AgCuHgSnSe4 (I-4) was studied in BEEF-vdW, where its calculated E_g equals 0.00 eV. Within DD-RSH-CAM, KBrF2 (R-3m) is found to have a calculated E_g of 7.64 eV.